Calculated properties

[r²SCAN] V4SnC2S (P-6m2): resistivity times mean free path along worst axis = 92.5 ×10⁻¹⁶ Ω m²
[r²SCAN+rVV10] FrPd2Sb (Pmmn): resistivity times mean free path along worst axis = 143 ×10⁻¹⁶ Ω m²
[r²SCAN] Ni2CaSb (R-3m): resistivity times mean free path along worst axis = 48.3 ×10⁻¹⁶ Ω m²
[r²SCAN] Al4Pd2Rh (Cmmm): resistivity times mean free path along worst axis = 17.1 ×10⁻¹⁶ Ω m²
[r²SCAN] Sc5TaRu6 (Cmmm): resistivity times mean free path along worst axis = 9.34 ×10⁻¹⁶ Ω m²
[r²SCAN] AuCu2Ni (P4/mmm): resistivity times mean free path along worst axis = 10.9 ×10⁻¹⁶ Ω m²
[r²SCAN] Cr5NiS8 (P-1): resistivity times mean free path along worst axis = 99.5 ×10⁻¹⁶ Ω m², spin polarisation of current = 100 %
[r²SCAN] AmPt6B2 (P6/mmm): resistivity times mean free path along worst axis = 20.5 ×10⁻¹⁶ Ω m²
[r²SCAN] Ga5PtY (P4/mmm): resistivity times mean free path along worst axis = 21.6 ×10⁻¹⁶ Ω m²
[r²SCAN] cobalt monophosphide (Pnma): resistivity times mean free path along worst axis = 16.9 ×10⁻¹⁶ Ω m², spin polarisation of current = 23 %
[r²SCAN] MoY2C2 (P4_2/mnm): resistivity times mean free path along worst axis = 33.8 ×10⁻¹⁶ Ω m²
[r²SCAN] Ir2Zn3Sn2 (P63/mmc): resistivity times mean free path along worst axis = 21.5 ×10⁻¹⁶ Ω m²